Computed values

When the initial uptake of bis(cyclopentadienyl)ruthenium with no inhibitor on Si(110) fully terminated by H, one per topmost Si atom, versus a-SiO2 bearing 4.1 OH nm⁻² (precursor partial pressure 10 Pa) is calculated with transition-state theory on optB88-vdW//r2SCAN+rVV10 (no better than guessing on published processes) (remark: r2SCAN+rVV10 missed its lab check on sticking probabilities; first steps on ideal surfaces, not a film's selectivity; one patch of a glass that a learned potential made; the slab has a lower form; this approach missed its lab check on selectivity), the lg(uptake rate on H-terminated Si(110) / uptake rate on SiO2) at 150 °C is -9.1, the lg(uptake rate on H-terminated Si(110) / uptake rate on SiO2) at 250 °C is -8.0 and the lg(uptake rate on H-terminated Si(110) / uptake rate on SiO2) at 350 °C is -7.3.